Simulation summary

HSE06+D3(BJ) predicts that triclinic C46H44N6O2 (#2) has a calculated band gap of 1.24 eV. PET-OMat-S (machine-learned potential) gives tetragonal LaAg2Sn2 (#139) a lowest optical phonon at the zone centre (negative if imaginary) of 22.26 cm⁻¹.